α-cristobalite SiO2(101) with 4.9 single silanols per nm², reaction O-AlMe2* + H → O-AlMe(CH2)* + H2 (hydrogen abstraction by a radical; following O-H* + AlMe3 → O-AlMe2* + CH4; the grafted Al is bonded to one O and one OH of the surface), 1.63 nm² cell; transition-state theory on ωB97M-V//r2SCAN+rVV10 (remark: not checked against measurements); common logarithm of the barrier-crossing frequency per free site, in s⁻¹, from the gas at 1 Torr and 100 °C: 0.7; common logarithm of the barrier-crossing frequency per free site, in s⁻¹, from the gas at 1 Torr and 200 °C: 1.6; common logarithm of the barrier-crossing frequency per free site, in s⁻¹, from the gas at 1 Torr and 300 °C: 2.3; common logarithm of the barrier-crossing frequency per free site, in s⁻¹, from the gas at 1 Torr and 400 °C: 2.7
Si(100)(2×1)-H, one H atop each dimer atom, etch step (*Si)Si(OH)3 + HF(g) → *SiH + SiF(OH)3(g) (HF breaking the last Si-Si back bond; once the site has reacted with 2 H2O), 1.18 nm² cell; transition-state theory on RPBE//r2SCAN+rVV10 (remark: r2SCAN+rVV10 missed its lab check on barriers); log10 of the gas-surface reaction rate per open site in s⁻¹ at 1 Torr and 25 °C, gas phase as the initial state: -19.2; log10 of the gas-surface reaction rate per open site in s⁻¹ at 1 Torr and 250 °C, gas phase as the initial state: -9.8; log10 of the gas-surface reaction rate per open site in s⁻¹ at 1 Torr and 600 °C, gas phase as the initial state: -4.7; log10 of the kinetic constant in s⁻¹ for the adsorbed molecule passing over the barrier at 25 °C: -12.2